First-principles data

LaRhNiAl2 (space group Cmme), substitutional Cu on the Rh site, on 1 of 6 sublattice sites; GGA-PBEsol; density of states N(E) averaged over approximately E_F ± 0.4 eV: 0.685 states/eV per atom
TaPd2 (space group Immm), Sb substituting for Ta, 1 in 9; HSE; density of states N(E) averaged over approximately E_F ± 0.4 eV: 0.437 states/eV per atom
Mn3Fe2Pd2Ni3 (space group P4mm); EV93; density of states N(E) averaged over approximately E_F ± 0.4 eV: 0.683 states/eV per atom; spin polarisation in the vicinity of the Fermi level: -44.51 %; maximum site-projected spin moment: 3.629 μB
BaAgSi (space group P213); r²SCAN; density of states N(E) averaged over approximately E_F ± 0.4 eV: 0.502 states/eV per atom
LaPdNi3B (space group P6/mmm), neutral La-site vacancy (18-fold site), periodic cell with 36 atoms; r2SCAN+rVV10+SOC; density of states N(E) averaged over approximately E_F ± 0.4 eV: 0.382 states/eV per atom
Ta2RhC (space group R-3m), substitutional Nb on the Ta site, on 1 of 14 sublattice sites; GGA-PBEsol; density of states N(E) averaged over approximately E_F ± 0.4 eV: 0.551 states/eV per atom
Hf3Ta2NbC6 (space group P-3m1), neutral Hf vacancy (site 1 of 2), 36-atom cell; GGA-PBEsol; density of states N(E) averaged over approximately E_F ± 0.4 eV: 0.249 states/eV per atom
C15 NbCr2 (space group Fd-3m), substitutional Ge on the Cr site, on 1 of 16 sublattice sites; r²SCAN; density of states N(E) averaged over approximately E_F ± 0.4 eV: 0.901 states/eV per atom
FeCo2S4 (space group I41/amd), substitutional Cu on the Fe site, on 1 of 4 sublattice sites; r²SCAN; density of states N(E) averaged over approximately E_F ± 0.4 eV: 0.620 states/eV per atom
Lu3TlC (space group Pm-3m), substitutional Si on the C site, on 1 of 8 sublattice sites; HSE (remark: doubtful); density of states N(E) averaged over approximately E_F ± 0.4 eV: 0.129 states/eV per atom
RuCo2NiAl4 (space group P4/mmm), neutral Al-site vacancy, periodic cell with 32 atoms; r²SCAN (remark: doubtful: the average over energy may be far from the value at the Fermi level itself, and can even change the other way); density of states N(E) averaged over approximately E_F ± 0.4 eV: 0.482 states/eV per atom
Au4Cu (space group C2/m), neutral Cu-site vacancy, periodic cell with 30 atoms; LDA; density of states N(E) averaged over approximately E_F ± 0.4 eV: 0.285 states/eV per atom
CoPdNi2Te6 (space group R3), substitutional Mn on the Ni site (next to 1 Pd and 6 Te), on 1 of 6 sublattice sites; GAM; density of states N(E) averaged over approximately E_F ± 0.4 eV: 0.709 states/eV per atom; spin polarisation in the vicinity of the Fermi level: -4.03 %; total spin magnetic moment of the cell: 4.395 μB; maximum site-projected spin moment: 4.013 μB
Ti4As3 (space group I-43d), Sc substituting for Ti, 1 in 16; HSE; density of states N(E) averaged over approximately E_F ± 0.4 eV: 0.540 states/eV per atom
MnFe2Pd4Ni5 (space group P4/mmm), substitutional Pt on the Ni site (next to 4 Mn and 8 Ni), 20% Pt doping; TM; density of states N(E) averaged over approximately E_F ± 0.4 eV: 0.724 states/eV per atom; spin polarisation in the vicinity of the Fermi level: -41.98 %; total spin magnetic moment of the cell: 14.41 μB; maximum site-projected spin moment: 3.542 μB
SrMgRh4 (space group F-43m), neutral interstitial O, periodic cell with 24 atoms; GGA-PBEsol; density of states N(E) averaged over approximately E_F ± 0.4 eV: 1.056 states/eV per atom
Hf2As (space group P31m), substitutional Sb on the As site (site 1 of 2), on 1 of 9 sublattice sites; r2SCAN+rVV10; density of states N(E) averaged over approximately E_F ± 0.4 eV: 0.656 states/eV per atom
CeNi2Si2 (space group I4/mmm), neutral Si-site vacancy, periodic cell with 25 atoms; HSE; density of states N(E) averaged over approximately E_F ± 0.4 eV: 0.585 states/eV per atom
TaNb7C4 (space group Cm), intermediate pair; GGA-PBEsol; density of states N(E) averaged over approximately E_F ± 0.4 eV: 0.459 states/eV per atom
VPd2Cu (space group Fmmm), Nb substituting for V, 1 in 8; r2SCAN+rVV10; density of states N(E) averaged over approximately E_F ± 0.4 eV: 0.641 states/eV per atom; spin polarisation in the vicinity of the Fermi level: 9.53 %; total spin magnetic moment of the cell: 1.121 μB; maximum site-projected spin moment: 1.956 μB
La2Pt4Al3Sn (space group P-4m2), substitutional Zn on the Al site (4-fold site), 6.67% Zn doping; r²SCAN; density of states N(E) averaged over approximately E_F ± 0.4 eV: 0.550 states/eV per atom
BaPdSbO6 (space group P312), neutral O-site vacancy, periodic cell with 27 atoms; HSE; density of states N(E) averaged over approximately E_F ± 0.4 eV: 0.353 states/eV per atom
MgRuRhSi (space group F-43m), Sn substituting for Si, 1 in 8; r2SCAN+SOC; density of states N(E) averaged over approximately E_F ± 0.4 eV: 0.344 states/eV per atom
A15 V3Sn (space group Pm-3n), substitutional Mo on the vanadium site, 16.7% Mo doping; HSE; density of states N(E) averaged over approximately E_F ± 0.4 eV: 0.702 states/eV per atom